At the r2SCAN level, Cs3AmF7 in Cm shows an avg. Bader charge (Cs) of 0.93 e, an avg. Bader charge (Am) of 2.66 e and an avg. Bader charge (F) of -0.78 e. According to r2SCAN, RhPd<sub>6</sub>Au in P4/mmm has an avg. Bader charge (Rh) of 0.16 e, an avg. Bader charge (Pd) of 0.00 e and an avg. Bader charge (Au) of -0.19 e. At the r2SCAN level, ZrNi<sub>15</sub>Ge<sub>4</sub> in P4/mmm shows an avg. Bader charge (Zr) of 1.55 e, an avg. Bader charge (Ni) of -0.16 e and an avg. Bader charge (Ge) of 0.21 e. According to r2SCAN+U, LuCrO3 in Pnma has an avg. Bader charge (Lu) of 2.21 e, an avg. Bader charge (Cr) of 1.85 e and an avg. Bader charge (O) of -1.35 e. According to r2SCAN, nabimusaite (KCa<sub>12</sub>Si<sub>4</sub>O<sub>18</sub>(SO<sub>4</sub>)<sub>2</sub>F) has an avg. Bader charge (K) of 0.91 e, an avg. Bader charge (Ca) of 1.61 e, an avg. Bader charge (Si) of 3.30 e, an avg. Bader charge (S) of 4.06 e, an avg. Bader charge (O) of -1.56 e and an avg. Bader charge (F) of -0.85 e. At the r2SCAN+U level, Ca<sub>2</sub>Ta<sub>2</sub>VO<sub>8</sub> in C2/c shows an avg. Bader charge (Ca) of 1.58 e, an avg. Bader charge (Ta) of 2.94 e, an avg. Bader charge (V) of 1.60 e and an avg. Bader charge (O) of -1.33 e. According to r2SCAN, LaPdGa<sub>3</sub>Ge in I4mm has an avg. Bader charge (La) of 1.47 e, an avg. Bader charge (Pd) of -1.00 e, an avg. Bader charge (Ga) of 0.10 e and an avg. Bader charge (Ge) of -0.77 e. At the r2SCAN level, KBeCrS<sub>3</sub> in Cmcm shows an avg. Bader charge (K) of 0.84 e, an avg. Bader charge (Be) of 1.68 e, an avg. Bader charge (Cr) of 1.43 e and an avg. Bader charge (S) of -1.31 e.